At the DFT (PBE) level, P replacing Br (P(Br)) in a sheet of Y₂C₂IBr (site fraction 1/4) (remark: doubtful) shows a vacuum work function of 5.00 eV.